DFT results

According to r²SCAN, LaLuNSeF (C2/m) has a highest phonon frequency at q = 0 for the cell used in the calculation of 559.1 cm-1.

According to PBEsol, Au6 Ge1 Rb2 Si1 (R3m) has a highest phonon frequency at q = 0 for the cell used in the calculation of 316.6 cm-1 and a mixing energy relative to RbAu₃Si and RbAu₃Ge in the R3m structure of -1.500 meV per atom.

According to PET-OMat-S (machine-learned potential), V3GaN (Cmcm) has a highest phonon frequency at q = 0 for the cell used in the calculation of 632.1 cm-1.

At the r²SCAN level, wurtzite HgSe (P63mc) shows a highest phonon frequency at q = 0 for the cell used in the calculation of 174.4 cm-1.

According to PBEsol, ordered Mg₀.₂₅Cd₀.₇₅Se (P-43m) has a highest phonon frequency at q = 0 for the cell used in the calculation of 274.6 cm-1 and a mixing energy relative to MgSe and CdSe in the F-43m structure of 1.918 meV per atom.

According to BEEF-vdW, Ba1 O6 Sr1 Ta1 Tl1 (F-43m) has a highest phonon frequency at q = 0 for the cell used in the calculation of 785.7 cm-1.

At the SevenNet-l3i5 (machine-learned potential) level, Hf1 Pd3 Zn2 (P4/mmm) shows a highest phonon frequency at q = 0 for the cell used in the calculation of 172.3 cm-1.

At the PBEsol level, Au1 Co1 Na2 O4 (Cm) (+1.5% biaxial strain in the (100) plane) (remark: doubtful: it relaxed to a cell whose proportions differ from the given one's by over 8%) shows a highest phonon frequency at q = 0 for the cell used in the calculation of 657.8 cm-1, a maximum spin magnetic moment on a single atom of 1.457 μB, an energy relative to the unstrained structure of 1.792 meV per atom and an average in-plane stress (σ_xx + σ_yy)/2 (tensile > 0) of 1.323 GPa.

According to rVV10, VCl2 (C2/m) (+3% shear strain between [010] and [001]) has a highest phonon frequency at q = 0 for the cell used in the calculation of 303.4 cm-1, a maximum spin magnetic moment on a single atom of 2.464 μB, an energy relative to the unstrained structure of 0.532 meV per atom and a shear stress τ of 0.270 GPa.

According to MACE-MPA-0 (machine-learned potential), Te2 Ti1 (Pbcn) has a highest phonon frequency at q = 0 for the cell used in the calculation of 207.6 cm-1.

According to SevenNet-0 (machine-learned potential), Al3 Ge3 Ni4 Ru2 (I4/mmm) has a highest phonon frequency at q = 0 for the cell used in the calculation of 306.7 cm-1.

At the PBEsol level, Si2GeO6 (Cc) shows a highest phonon frequency at q = 0 for the cell used in the calculation of 1119 cm-1 and a mixing energy relative to SiO₂ and GeO₂ in the C2/c structure of 9.724 meV per atom.

According to HSE06, Ba3Pb3Sr2Ta4O18 (P-6) has a highest phonon frequency at q = 0 for the cell used in the calculation of 825.9 cm-1 and a mixing energy relative to Ba₃SrTa₂O₉ and Pb₃SrTa₂O₉ in the P63/m structure of 4.818 meV per atom.

According to HSE12, Hg1 In2 Te4 (P-42m) has a highest phonon frequency at q = 0 for the cell used in the calculation of 180.0 cm-1.

According to r2SCAN+D3(BJ), Br1 Cl4 Hf2 I3 (P1) has a highest phonon frequency at q = 0 for the cell used in the calculation of 297.8 cm-1 and a mixing energy relative to HfCl₂Br₂ and HfCl₂I₂ in the P2/c structure of 1.854 meV per atom.

At the PBEsol level, Br5 Li2 Na1 Tl2 (Cm) shows a highest phonon frequency at q = 0 for the cell used in the calculation of 321.3 cm-1.